First-principles data

- GaN(0001) partially F-terminated, 3 F to every 4 top-layer Ga, recoil ejection of Ga from the surface, kick along the outward normal to Ga, 3 Ga-N and 2 Ga-F bonds to the surface, 1.78 Å below the highest atom, 1.05 nm² cell at 0 K: r2SCAN molecular dynamics (remark: not checked against measurements) estimated asymptotic outward kinetic energy of Ga for an initial recoil energy of 15.05 eV 1.43 eV